Calculated properties

crystal; system; method; r(Re-Cl) at the TS, bond formed [Å]; Re–Cl separation at the saddle point (shortest of 3 bonds broken in the reaction) [Å]; Re–Cl separation at the saddle point (longest of 3 bonds broken in the reaction) [Å]; minimum possible magnitude of the TS imaginary frequency [1/cm]
Re(0001) with 5.7 Cl per nm² on its terrace; etch step *ReCl3 + *Cl → ReCl4(g) (the Re is an adatom, and takes Cl from the terrace), 1.05 nm² cell; r2SCAN+rVV10; 2.67; 2.49; 2.86; 99